Simulation summary

rev-vdW-DF2 predicts that Rh(CH₂CHCHCH₂) on Rh(211) has a shortest bond from adsorbate Rh to surface Rh of 2.56 Å, a shortest C–Rh bond length between adsorbate and surface of 2.09 Å, a maximum Rh–C bond distance in the adsorbate of 2.20 Å and a longest intra-adsorbate C-C bond length of 1.46 Å.